Calculated properties

formula  symmetry  lab value  method  result
(20-1)-oriented BaZr2O5 surface  #12  -  r2SCAN  γ_surf 0.99 J m-2
Sr3Mg6In5  Immm  -  r2SCAN  net spin moment 0.00 Bohr magnetons per atom
(10-10)-oriented MgNiTe2 surface  #164  -  r2SCAN  γ_surf 0.47 J m-2
KYSiS4  #4  -  r2SCAN  lattice thermal conductivity along the a axis at 300 K from the Boltzmann transport equation with r2SCAN 1.50 W/(m·K); lattice contribution to the thermal conductivity along b at 300 K (Boltzmann transport, r2SCAN meta-GGA) 1.43 W/(m·K); κ_L,c(300 K) from DFT (r2SCAN) + phonon BTE 0.66 W/(m·K); phonon mean free path at 50% cumulative lattice thermal conductivity at 300 K (BTE, r2SCAN) 14.8 nm; directionally averaged lattice thermal conductivity κ_l at 300 K for a monoisotopic composition (Peierls–Boltzmann equation, r2SCAN) 1.18 W/(m·K); r2SCAN BTE 4ph share of heat-carrying phonon scattering at T = 300 K 10.1 %
LiTh2S3  #164  -  r2SCAN  absorption length at 30.4 nm (TDDFT) 32.7 nm; absorption length at 58.4 nm (TDDFT) 11.7 nm; reflectance at a wavelength of 30.4 nm from time-dependent density functional theory 0.81 %; reflectance at a wavelength of 58.4 nm from time-dependent density functional theory 7.1 %
ordered Cd0.5Zn0.5Te0.5Se0.5  #160  -  HSE06  calculated bandgap 1.65 eV
CuGaSnS4  #82  -  HSE06  calculated bandgap 2.21 eV
Ho3TlN  #221  -  r²SCAN, from the optical spectrum  ω_p,intra 3.30 eV
TlBrF  #6  -  r2SCAN  density 6.53 g cm⁻³; E_hull (compound itself excluded from the hull) 27 meV per atom; cohesive energy of the solid 2.79 eV/atom
rock-salt BaO  Fm-3m  formation enthalpy = -554 kJ/mol, or -2.87 eV/atom (298 K)  r2SCAN  enthalpy of formation -2.69 eV/atom
Sr3In2Ge  #63  -  r2SCAN  product λ⟨ω²⟩ of EPC constant and mean square phonon frequency 30.4 meV²; ω_log (r2SCAN, with any SOC correction) 8.5 meV
HfFeAl  #63  -  r2SCAN  K_0 130 GPa